1. Ga5Al3PSb7 in Pmm2: AM05 (remark: doubtful: the gap is so narrow that the bands may be inverted) hole effective mass (harmonic mean over directions) 0.078 m0